{"compound": "Y4SO5", "space_group": "P21212, #18", "method": "LDA", "theoretical energy band gap [eV]": 2.89}
{"compound": "wurtzite magnesium telluride(11-20) surface", "system": "11.5 Å slab", "experiment": "bulk MgTe (β, wurtzite, P63mc): band gap = 3.49 eV (direct)", "method": "r²SCAN", "theoretical energy band gap [eV]": 3.31}
{"compound": "α-quartz SiO2", "space_group": "P3221", "experiment": "band gap = 9.3 eV (quartz, single crystal, 298 K, indirect)", "method": "WC", "theoretical energy band gap [eV]": 6.26}
{"compound": "ScInO3", "space_group": "C2/m", "method": "GGA-PBE", "electron effective mass [m_e]": 0.42}
{"compound": "collapsed tetragonal CaFe2As2", "space_group": "I4/mmm", "system": "(100) surface, 5.9 Å film", "method": "optB88-vdW", "remark": "doubtful", "electronic density of states near the Fermi level (within about 0.2 eV) [states/eV per atom]": 1.090}
{"compound": "Hf3O8(010) surface", "space_group": "Cmmm, #65", "system": "11.2 Å slab", "method": "SevenNet-0 (machine-learned potential)", "surface formation energy [J/m^2]": 0.82}
{"compound": "Bi2Sb2SeSTe4", "space_group": "Cm, #8", "system": "2D sheet, 3-layer stack", "method": "PBE+D3(BJ)", "remark": "doubtful", "VBM depth below vacuum [eV]": 5.63}
{"compound": "HfZrTi2N4", "space_group": "Pmmm, #47", "method": "r²SCAN+rVV10+SOC", "electronic density of states near the Fermi level (within about 0.4 eV) [states/eV per atom]": 0.398}
{"compound": "Ir3Rh(010) surface", "space_group": "C2/m, #12", "system": "5.4 Å slab", "method": "GGA-PBEsol", "electronic density of states near the Fermi level (within about 0.2 eV) [states/eV per atom]": 1.856}
{"compound": "hcp elemental rhodium(11-20) surface", "space_group": "P63/mmc, #194", "system": "5.5 Å slab", "experiment": "bulk Rh (phase not stated): band gap = 0 eV (a metal, no gap)", "method": "rev-vdW-DF2", "theoretical energy band gap [eV]": 0.00}
{"compound": "HfTi3", "space_group": "P4/mmm", "system": "(110) surface, 10.6 Å film", "method": "GGA-PBE", "nearest-neighbor distance averaged over all atoms [Å]": 2.814, "slab thickness d between the centres of the outermost atoms [Å]": 8.562, "minimum interatomic distance [Å]": 2.720}
{"compound": "cadmium germanium nitride(11-20) surface", "space_group": "R3m, #160", "system": "10.0 Å slab", "method": "GGA-PBE", "VBM depth below vacuum [eV]": 5.09}
{"compound": "WSnS2Se2", "space_group": "P3m1", "system": "Mo substituting for W, 1 in 4", "method": "optB88-vdW", "remark": "doubtful: it includes the strain energy of another functional's geometry", "ΔE_sub [eV]": -0.36}
{"compound": "Hg2ZnSeTe2(100) surface", "space_group": "Imm2, #44", "system": "4.4 Å slab", "method": "GGA-PBEsol", "surface formation energy [J/m^2]": 0.19}
{"compound": "GeHf2O6", "space_group": "C2, #5", "method": "MACE-MPA-0 (machine-learned potential)", "E_f [eV atom⁻¹]": -2.95}
{"compound": "TiNb2C3", "space_group": "Immm, #71", "method": "SevenNet-0 (machine-learned potential)", "bulk elastic modulus [GPa]": 285}